Calculated properties

| Compound | Symmetry | Case | Functional | Remark | Result |
|---|---|---|---|---|---|
| ScCuCo2C | P4/mmm, no. 123 | - | r2SCAN meta-GGA | doubtful: the cells may be in different spin or electronic states, so their differences needn't come from the stated change | density of states N(E) averaged over approximately EF ± 0.4 eV 0.672 states/eV per atom; Γ-point frequency of the computational cell's topmost phonon branch 696.9 1/cm |
| La2Y2O4TeSe | Amm2, no. 38 | (001) biaxial strain, ε = +2% | DFT (PBEsol) | - | lowest zone-centre optic mode frequency (negative when imaginary) 47.40 1/cm; relative permittivity εr (electronic contribution, averaged over directions) 6.752; static refractive index n(0) averaged over directions 2.599 |